DFT results

According to Boltzmann equation in r2SCAN+U, Ni2Mn3O8 (nickel manganese oxide) (space group C2/m) has a coherence fraction κC/κL at 300 K (r2SCAN+U, BTE) of 1.00 % and a mean fractional phonon linewidth ⟨Γ/ω⟩ at T = 300 K from r²SCAN+U of 0.8 %.
According to Boltzmann equation in r2SCAN+U, SrCu2O2 (space group I41/amd) has a coherence fraction κC/κL at 300 K (r2SCAN+U, BTE) of 12.12 %, a κL,max/κL,min (r2SCAN+U, 300 K) of 1.09, a r2SCAN+U phonon thermal conductivity at 300 K in the direction of poorest heat conduction of 2.59 W m⁻¹ K⁻¹, a mean fractional phonon linewidth ⟨Γ/ω⟩ at T = 300 K from r²SCAN+U of 4.9 % and an average lattice thermal conductivity at 300 K from the Boltzmann transport equation with r2SCAN+U of 2.67 W m⁻¹ K⁻¹.
According to Boltzmann equation in r2SCAN+U, C1 Cr1 Li2 O7 P1 (space group P21) has a coherence fraction κC/κL at 300 K (r2SCAN+U, BTE) of 17.14 % and a r2SCAN+U BTE mode-averaged phonon linewidth normalized by frequency at 300 K of 3.75 %.
At the Boltzmann equation in r2SCAN+U level, NaGaW2O8 (sodium gallium tungsten oxide) (space group P2/c) shows a coherence fraction κC/κL at 300 K (r2SCAN+U, BTE) of 11.79 %, a r2SCAN+U Boltzmann-transport phonon thermal conductivity anisotropy factor (highest/lowest direction) at T = 300 K of 3.01, a smallest principal value of the lattice thermal conductivity tensor at 300 K from the Boltzmann transport equation with r²SCAN+U of 1.92 W m⁻¹ K⁻¹, a r2SCAN+U BTE mode-averaged phonon linewidth normalized by frequency at 300 K of 2.11 % and an average lattice thermal conductivity at 300 K from the Boltzmann transport equation with r2SCAN+U of 3.48 W m⁻¹ K⁻¹.
According to Boltzmann equation in r2SCAN+U, Ba1 Cd2 K1 O11 V3 (space group P21/c) has a coherence fraction κC/κL at 300 K (r2SCAN+U, BTE) of 53.40 % and a r2SCAN+U BTE mode-averaged phonon linewidth normalized by frequency at 300 K of 4.89 %.
At the Boltzmann equation in r2SCAN+U level, La2MnTiO6 (lanthanum manganese titanium oxide) (space group P21/c) shows a coherence fraction κC/κL at 300 K (r2SCAN+U, BTE) of 13.95 % and a r2SCAN+U BTE mode-averaged phonon linewidth normalized by frequency at 300 K of 3.58 %.
According to Boltzmann equation in r2SCAN+U, B2 Cu5 O10 Sn1 (space group P21/c) has a coherence fraction κC/κL at 300 K (r2SCAN+U, BTE) of 16.21 % and a r2SCAN+U BTE mode-averaged phonon linewidth normalized by frequency at 300 K of 1.72 %.
According to Boltzmann equation in r2SCAN+U, Cu1 O6 Sr2 Te1 (space group I4/m) has a coherence fraction κC/κL at 300 K (r2SCAN+U, BTE) of 12.56 % and a mean fractional phonon linewidth ⟨Γ/ω⟩ at T = 300 K from r²SCAN+U of 4.0 %.
According to Boltzmann equation in r2SCAN+U, NiPt3O6 (space group Pbam) has a coherence fraction κC/κL at 300 K (r2SCAN+U, BTE) of 0.70 % and a r2SCAN+U BTE mode-averaged phonon linewidth normalized by frequency at 300 K of 0.81 %.
At the Boltzmann equation in r2SCAN+U level, CsCrV2O7 (cesium chromium vanadium oxide) (space group P2/c) shows a coherence fraction κC/κL at 300 K (r2SCAN+U, BTE) of 8.24 % and a r2SCAN+U BTE mode-averaged phonon linewidth normalized by frequency at 300 K of 1.56 %.
According to Boltzmann equation in r2SCAN+U, Co1 O6 P2 (space group C2/c) has a coherence fraction κC/κL at 300 K (r2SCAN+U, BTE) of 31.22 % and a mean fractional phonon linewidth ⟨Γ/ω⟩ at T = 300 K from r²SCAN+U of 4.3 %.
At the Boltzmann equation in r2SCAN+U level, Cu2CoO4 (copper cobalt oxide) (space group Fd-3m) shows a coherence fraction κC/κL at 300 K (r2SCAN+U, BTE) of 2.00 % and a r2SCAN+U BTE mode-averaged phonon linewidth normalized by frequency at 300 K of 0.70 %.
According to Boltzmann equation in r2SCAN+U, Ba4Cu2O7 (barium copper oxide) (space group P21/c) has a coherence fraction κC/κL at 300 K (r2SCAN+U, BTE) of 6.54 %, a r2SCAN+U Boltzmann-transport phonon thermal conductivity anisotropy factor (highest/lowest direction) at T = 300 K of 1.03, a smallest principal value of the lattice thermal conductivity tensor at 300 K from the Boltzmann transport equation with r²SCAN+U of 3.82 W m⁻¹ K⁻¹, a mean fractional phonon linewidth ⟨Γ/ω⟩ at T = 300 K from r²SCAN+U of 2.8 % and a r2SCAN+U direction-averaged lattice thermal conductivity κL at 300 K of 3.88 W m⁻¹ K⁻¹.
At the Boltzmann equation in r2SCAN+U level, farringtonite-type Co3(PO4)2 shows a coherence fraction κC/κL at 300 K (r2SCAN+U, BTE) of 8.82 % and a r2SCAN+U BTE mode-averaged phonon linewidth normalized by frequency at 300 K of 2.17 %.
According to Boltzmann equation in r2SCAN+U, BiNiO4 (space group I41md) has a coherence fraction κC/κL at 300 K (r2SCAN+U, BTE) of 3.53 % and a r2SCAN+U BTE mode-averaged phonon linewidth normalized by frequency at 300 K of 1.57 %.
At the Boltzmann equation in r2SCAN+U level, Cu11Nb6O26 (space group P-1) shows a coherence fraction κC/κL at 300 K (r2SCAN+U, BTE) of 19.31 % and a r2SCAN+U BTE mode-averaged phonon linewidth normalized by frequency at 300 K of 2.87 %.
At the Boltzmann equation in r2SCAN+U level, Mn5VO8 (space group P-1) shows a coherence fraction κC/κL at 300 K (r2SCAN+U, BTE) of 17.72 % and a r2SCAN+U BTE mode-averaged phonon linewidth normalized by frequency at 300 K of 3.22 %.
At the Boltzmann equation in r2SCAN+U level, Co1 Cu2 O5 Si1 (space group C2/m) shows a coherence fraction κC/κL at 300 K (r2SCAN+U, BTE) of 9.69 % and a mean fractional phonon linewidth ⟨Γ/ω⟩ at T = 300 K from r²SCAN+U of 3.4 %.
At the Boltzmann equation in r2SCAN+U level, fresnoite-type Rb2V3O8 shows a coherence fraction κC/κL at 300 K (r2SCAN+U, BTE) of 50.56 % and a mean fractional phonon linewidth ⟨Γ/ω⟩ at T = 300 K from r²SCAN+U of 7.0 %.
According to Boltzmann equation in r2SCAN+U, BiMnVO5 (bismuth manganese vanadium oxide) (space group P-1) has a coherence fraction κC/κL at 300 K (r2SCAN+U, BTE) of 9.77 % and a mean fractional phonon linewidth ⟨Γ/ω⟩ at T = 300 K from r²SCAN+U of 3.0 %.
According to Boltzmann equation in r2SCAN+U, O6 Si2 W1 (space group C2/c) has a coherence fraction κC/κL at 300 K (r2SCAN+U, BTE) of 6.76 % and a mean fractional phonon linewidth ⟨Γ/ω⟩ at T = 300 K from r²SCAN+U of 1.8 %.
According to Boltzmann equation in r2SCAN+U, F1 Fe1 O3 Se1 (space group P21/c) has a coherence fraction κC/κL at 300 K (r2SCAN+U, BTE) of 8.63 % and a r2SCAN+U BTE mode-averaged phonon linewidth normalized by frequency at 300 K of 2.01 %.
According to Boltzmann equation in r2SCAN+U, Al1 B6 Ca6 Mn1 O18 (space group P-1) has a coherence fraction κC/κL at 300 K (r2SCAN+U, BTE) of 41.54 % and a r2SCAN+U BTE mode-averaged phonon linewidth normalized by frequency at 300 K of 4.06 %.
According to Boltzmann equation in r2SCAN+U, Mn1 O6 Te1 Zn1 (space group P-31c) has a coherence fraction κC/κL at 300 K (r2SCAN+U, BTE) of 3.42 % and a mean fractional phonon linewidth ⟨Γ/ω⟩ at T = 300 K from r²SCAN+U of 1.4 %.
According to Boltzmann equation in r2SCAN+U, α-LiIO3 has a coherence fraction κC/κL at 300 K (r2SCAN+U, BTE) of 15.44 %, a κL,max/κL,min (r2SCAN+U, 300 K) of 1.07, a r2SCAN+U phonon thermal conductivity at 300 K in the direction of poorest heat conduction of 2.23 W m⁻¹ K⁻¹, a mean fractional phonon linewidth ⟨Γ/ω⟩ at T = 300 K from r²SCAN+U of 5.4 % and an average lattice thermal conductivity at 300 K from the Boltzmann transport equation with r2SCAN+U of 2.28 W m⁻¹ K⁻¹. When LiIO3 (P63) is measured, the thermal conductivity is 1.27 W/(m K) (α, single crystal, in the basal plane).
At the Boltzmann equation in r2SCAN+U level, LiV4O5F7 (space group P1) shows a coherence fraction κC/κL at 300 K (r2SCAN+U, BTE) of 13.69 % and a r2SCAN+U BTE mode-averaged phonon linewidth normalized by frequency at 300 K of 2.49 %.
According to Boltzmann equation in r2SCAN+U, double perovskite Ba2NiMoO6 has a coherence fraction κC/κL at 300 K (r2SCAN+U, BTE) of 4.71 % and a r2SCAN+U BTE mode-averaged phonon linewidth normalized by frequency at 300 K of 1.49 %.
At the Boltzmann equation in r2SCAN+U level, CoFe3(PO4)4 (space group Pm) shows a coherence fraction κC/κL at 300 K (r2SCAN+U, BTE) of 5.00 % and a r2SCAN+U BTE mode-averaged phonon linewidth normalized by frequency at 300 K of 1.80 %.
At the Boltzmann equation in r2SCAN+U level, As1 Co1 O6 Pt1 (space group P-31c) shows a coherence fraction κC/κL at 300 K (r2SCAN+U, BTE) of 1.59 % and a mean fractional phonon linewidth ⟨Γ/ω⟩ at T = 300 K from r²SCAN+U of 0.9 %.
At the Boltzmann equation in r2SCAN+U level, Fe2SiO4 (space group Pnma) shows a coherence fraction κC/κL at 300 K (r2SCAN+U, BTE) of 14.05 % and a mean fractional phonon linewidth ⟨Γ/ω⟩ at T = 300 K from r²SCAN+U of 3.2 %.
At the Boltzmann equation in r2SCAN+U+rVV10 level, CuVO4 (copper vanadium oxide) (space group Imma) shows a coherence fraction κC/κL at 300 K (r2SCAN+U, BTE) of 8.30 %, a smallest principal value of the lattice thermal conductivity tensor at 300 K from the Boltzmann transport equation with r²SCAN+U of 1.38 W m⁻¹ K⁻¹, a r2SCAN+U Boltzmann-transport phonon thermal conductivity anisotropy factor (highest/lowest direction) at T = 300 K of 11.71, a r2SCAN+U BTE mode-averaged phonon linewidth normalized by frequency at 300 K of 3.67 % and an average κL at 300 K (r2SCAN+U+vdW) of 8.09 W m⁻¹ K⁻¹.
According to Boltzmann equation in r2SCAN+U, Ca1 O7 P2 V1 (space group P-1) has a coherence fraction κC/κL at 300 K (r2SCAN+U, BTE) of 17.03 % and a r2SCAN+U BTE mode-averaged phonon linewidth normalized by frequency at 300 K of 2.43 %.